Simulation summary

diamond cubic silicon in Fd$\bar{3}$m, no. 227, substitutional indium dopant next to a substitutional selenium dopant, charge 0, spin 1/2, about C3v symmetry, nucleus: Se with 3 Si at 2.48 Å and 1 In at 2.74 Å, part of the defect, 2.48 Å from the atom with the most spin by r2SCAN on HSE06 geometries (remark: probably depends on the cell's size; the isotropic part lacks core polarization; in a test radical the isotropic part was over 25% off the all-electron value) => A$_{iso}$(⁷⁷Se) 1249 MHz, uniaxial hyperfine parameter (A∥ − A$_{iso}$)/2 of selenium-77 16.8 MHz